Q: What does DD-r2SCAN give for a Cu interstitial defect in monoclinic hafnium dioxide (total magnetic moment 1 μB for q = 0 and 0 μB for q = -1) (remark: one charge is never the lowest (negative U); such barriers missed their lab check, and real ones can be far lower)?
A: The classical electron capture barrier at charge 0 from the configuration coordinate diagram is 0.04 eV and the Marcus-theory energy barrier to electron capture, initial charge 0 is 0.02 eV.

Task: estimate the HISS result for a Ge dangling bond (backed by two Si and one Ge) with added H near the interface of SiO2 on relaxed Si0.5Ge0.5(001) (0.9 Å from interface 1 on the Si0.5Ge0.5 side) (remark: one site in one model; shallow levels aren't counted; a lower structure may be missing).
Answer: defect charge q stable over the whole Si0.5Ge0.5 bandgap 0.00 e

Q: What does scalar-relativistic r2SCAN give for the B–Ne pair (neutral atoms, isolated) (Φ = V/V_C, with V_C the bare-nucleus Coulomb repulsion, lowest electronic state found) (remark: not checked against measurements)?
A: The interatomic screening function at 0.05 Å separation is 0.720, the interatomic screening function at 0.07 Å separation is 0.646, the interatomic screening function at 0.1 Å separation is 0.554, the interatomic screening function at 0.125 Å separation is 0.489, the interatomic screening function at 0.15 Å separation is 0.431 and the interatomic screening function at 0.2 Å separation is 0.340.

Task: estimate the optB88-vdW//r2SCAN+rVV10 result for the reaction O-H* + Hf(NO3)4 → O-Hf(NO3)3* + HNO3 on β-Si3N4(0001) with 6.0 OH and 6.0 NH per nm² (1.50 nm² cell) (remark: r2SCAN+rVV10 missed its lab check on barriers; includes a surface proton's move; the slab has a lower form).
Answer: E_TS − E_IS, with the adsorbed state as initial state (IS) 1.10 eV

Q: What does r²SCAN give for an O atom (bonded to 2 In and 1 Ga; 2.94 Å from the defect) at an O vacancy (charge 0; the missing O was bonded to 1 In and 2 Ga; nearest metals Ga at 1.7 Å, In at 2.0 Å, Ga at 2.1 Å, Ga at 3.0 Å and Zn at 3.3 Å) in a-InGaZnO4 model prepared by cooling at 270 K/ps (remark: not checked against measurements; a learned potential made the glass; with the core hole its sign may differ)?
A: The initial-state chemical shift of the O 1s binding energy from its mean in the defect-free film is -0.16 eV and the O 1s binding energy shift in the initial-state approximation, relative to the same atom without the defect is -0.35 eV.

Task: estimate the HSE06 on r2SCAN+rVV10 geometries result for Hf0.5Zr0.5O2 doped with 12.5% W (cation-site basis) in the polar orthorhombic Pca2_1 phase, with 6.25% cation vacancies (cation-site basis) as charge compensation (σ = 0, Zr14Hf12W4O64 SQS (one configuration), homogeneous P reversal through P4_2/nmc) (remark: the polar phase is strongly distorted; the tetragonal structure is distorted).
Answer: calculated band gap (at the transition state) 3.8 eV

Task: estimate the r²SCAN result for He trapped at a vacancy of Al in scandium trialuminide (Pm-3m, no. 221) (He adjacent to 8 Al and 4 Sc).
Answer: closest He-Al contact 2.89 Å, closest He-Sc contact 2.92 Å and d(He–V_Al) with the vacancy at the nearest ideal Al site 0.00 Å

Q: What does r2SCAN-D4//PBE0-D3(BJ) give for the gas-phase reaction In(SiMe3)Cl2 → InCl2 + SiMe3 (remark: not checked against measurements)?
A: The bond dissociation enthalpy at 298 K is 253.8 kJ/mol.

Q: What does HSE06 give for Mg incorporated on the Hf sublattice in ordered Hf0.5Zr0.5O2 (P2_1, no. 4) (ordered phase of the alloy) (remark: the carriers may be the host's own; a charge may not be stable)?
A: The maximum stable charge state, q_max is 2 e.

Task: estimate the ωB97M-V//ωB97X-D3(BJ) result for the gas-phase dissociation Ru(CO)2(PMe3)⁻ → Ru(CO)(PMe3)⁻ + CO (remark: not checked against measurements).
Answer: 0 K dissociation energy 2.24 eV

Q: What does PBEsol on r2SCAN+rVV10 geometries give for a ferroelectric Pca2_1 Hf0.5Zr0.5O2(001) film sandwiched between W(110) electrodes under short-circuit conditions (8 cation planes thick, ordered alloy, bcc W strained to fit the film, abrupt single-domain model, polarization counted from cubic fluorite, with Nb in place of all the outermost cations and 1/2 O added for each outermost cation at its top interface, polarized toward the top interface) (remark: not checked against measurements)?
A: The out-of-plane electric field in the film (negative when opposite to the polarization) is -0.1 MV/cm.

Task: estimate the r2SCAN+rVV10//rev-vdW-DF2 result for the reaction hfac* + O* → CF3C(O)CC(CF3)O* + OH* on Ir(211) (hfac: hexafluoroacetylacetonate) (remark: not checked against measurements).
Answer: ΔE of reaction with adsorbates at infinite separation 0.01 eV

Task: estimate the HSE06 result for the polar Pca2₁ phase of ZrO2 with 3.12 cat.% Gd and 3.12 cat.% Nb (unstressed, disorder represented by a single Zr30GdNbO64 quasirandom cell) (remark: not checked against measurements).
Answer: a lattice parameter 5.277 Å, b lattice parameter 5.064 Å and unit-cell dimension along the c axis 5.091 Å

Task: estimate the ωB97X-D3(BJ) result for gaseous MgCl(OEt)⁻ (doublet, anion of: chloro(ethoxo)magnesium).
Answer: net atomic charge of magnesium in the Hirshfeld scheme 0.06 e, net atomic charge of chlorine in the Hirshfeld scheme -0.51 e, Hirshfeld charge of the OEt ligand -0.56 e, net Hirshfeld spin population at the Mg site 0.91, net Hirshfeld spin population at the Cl site 0.05 and Hirshfeld spin population on the ethoxy ligand 0.04

Q: What does ωB97M-V//r2SCAN+rVV10 give for the reaction O-H* + HfCp2Me2 → O-Hf(C5H5)Me2* + CpH (HfCp2Me2 = bis(cyclopentadienyl)dimethylhafnium) on amorphous SiO2 with 4.1 OH/nm² (lateral cell area: 1.45 nm²) (remark: not checked against measurements; one patch of a glass that a learned potential made; the slab has a lower form)?
A: The ΔE_r for forming the adsorbed products from the non-interacting reactants is -0.98 eV, the reaction energy including product desorption, relative to the separated reactants is -0.51 eV and the product desorption energy is 0.48 eV.

Task: estimate the a collision-limit estimate on CCSD(T)//PBE0-D3(BJ) result for the gas-phase reaction InMe2(OtBu) → InMe(OtBu) + Me (remark: not checked against measurements).
Answer: log10 k_∞ (s⁻¹), upper bound, 200 °C -10.3, log10 k_∞ (s⁻¹), upper bound, 300 °C -5.4 and log10 k_∞ (s⁻¹), upper bound, 400 °C -1.9